First-principles data

formula	space group	functional	density of states within about 0.4 eV of the Fermi level [states/eV per atom]
Pd8Zn2Sb	C2/m	r²SCAN	0.427